optB88-vdW//rev-vdW-DF2 predicts that SiH₃I* -> SiH₃* + I* on δ-Ni₂Si(100) with Ni termination, in the b < a < c setting (remark: not checked against measurements) has a reaction energy at infinite separation of the adsorbed species of -0.84 eV.
rev-vdW-DF2 predicts that the reaction SiI4* → SiI3* + I* on Si-terminated CoSi2(111) (remark: not checked against measurements) has a reaction energy at infinite separation of the adsorbed species of -1.52 eV.
optB88-vdW//rev-vdW-DF2 gives AlHBr* → AlBr* + H* on W(110) (remark: this method puts whole depositions too far uphill) a reaction energy at infinite separation of the adsorbed species of -0.14 eV.
rev-vdW-DF2 gives the reaction Al(acac)I2* → AlI2* + acac* on Al/Sc-terminated Al3Sc(111) (acac: acetylacetonate) (remark: this method puts whole depositions too far uphill) a reaction energy at infinite separation of the adsorbed species of 0.44 eV.
r2SCAN+rVV10//rev-vdW-DF2 gives CH₃N(C)CH₂* → CH₃N(C)CH* + H* on Co(0001) (remark: not checked against measurements) a reaction energy at infinite separation of the adsorbed species of -0.10 eV.
rev-vdW-DF2 predicts that the reaction AlCpCl2* → AlCpCl* + Cl* on Al-terminated RuAl(100) (remark: this method puts whole depositions too far uphill) has a reaction energy at infinite separation of the adsorbed species of 0.45 eV.
rev-vdW-DF2//r2SCAN+rVV10 predicts that the reaction HfCl4 → HfCl3* + Cl* at a full inhibitor layer of butanal (bound by butanal → C4H7O* + ½ H2; 5.9 per nm²) on bare Mo(110) (1.54 nm² cell) (remark: not checked against measurements; a product has no bond to the surface, and might desorb; includes a rearrangement of the surface) has a reaction energy before product desorption, relative to the separated reactants of -0.85 eV.
rev-vdW-DF2//r2SCAN+rVV10 predicts that the reaction O-H* + MoO2Cl2 → O-MoO2Cl* + HCl at a full inhibitor layer of butanal (bound by butanal + H* → C4H9O*; 3.0 per nm²) on hydroxylated m-ZrO₂(-111), bridging OH coverage 4.5 nm⁻² (supercell area of 1.33 nm²) (remark: not checked against measurements; other bonds change too) has a reaction energy including product desorption, relative to the separated reactants of -0.66 eV.
rev-vdW-DF2 predicts that NH₂* → NH* + H* on Rh(111) (remark: not checked against measurements) has a reaction energy at infinite separation of the adsorbed species of -0.28 eV.
rev-vdW-DF2 gives the surface reaction CH₂OH* → HCHO* + H* on the Al-terminated γ-TiAl(110) surface (remark: not checked against measurements) a reaction energy at infinite separation of the adsorbed species of -1.47 eV.
r2SCAN+rVV10 gives the reaction O-H* + APTES → O-Si(OEt)2(C3H8N)* + EtOH (APTES = (3-aminopropyl)triethoxysilane) on methylated amorphous SiO2 (a model of SiOCH), with 2.8 Si-CH3 and 1.4 OH per nm² (1.45 nm² cell) (remark: not checked against measurements; one patch of a glass that a learned potential made; the slab may have a lower form) a reaction energy before product desorption, relative to the separated reactants of -1.07 eV, a reaction energy including product desorption, relative to the separated reactants of -0.53 eV, a ΔE_r for non-interacting reactants going to non-interacting products, with the surface annealed of -0.85 eV and an E_des of the gaseous product of 0.53 eV.
HSE06-D3(BJ)//r2SCAN+rVV10 predicts that the reaction NH2* + Si(OH)(OtBu)3 → C12H27O4Si* + NH3 (Si(OH)(OtBu)3 = tris(tert-butoxy)(hydroxy)silane) on a-Si₃N₄ with 4.3 NH₂/nm² and 4.3 NH/nm² (supercell area of 1.16 nm²) (remark: not checked against measurements; its edge-sharing tetrahedra may be unusually reactive; one patch of a glass that a learned potential made; the slab has a lower form) has a reaction energy including product desorption, relative to the separated reactants of -1.66 eV and a ΔE_r for non-interacting reactants going to non-interacting products, with the surface annealed of -1.87 eV.
RPBE//rev-vdW-DF2 gives the reaction Mo((CH3)3CN)(N(CH3)2)* → Mo((CH3)3CN)* + N(CH3)2* on Si-terminated hexagonal MoSi2(10-11) (remark: this method puts whole depositions too far uphill) a reaction energy at infinite separation of the adsorbed species of -0.81 eV.
RPBE//rev-vdW-DF2 predicts that SiBr₃N(CH₃)₂* → SiBr₂N(CH₃)₂* + Br* on the Si-terminated tetragonal WSi₂(112) surface (remark: not checked against measurements) has a reaction energy at infinite separation of the adsorbed species of -1.50 eV.
r2SCAN+rVV10//rev-vdW-DF2 predicts that the reaction NbF₂* + H* → NbF* + HF* on Si-terminated NbSi₂(10-12) (remark: this method puts whole depositions too far uphill; the surface itself rearranges) has a reaction energy at infinite separation of the adsorbed species of 1.42 eV.
RPBE//rev-vdW-DF2 predicts that splitting of NH₂NH* into co-products NH₂* and NH* on the (211) face of iridium (remark: not checked against measurements) has a reaction energy at infinite separation of the adsorbed species of -1.93 eV.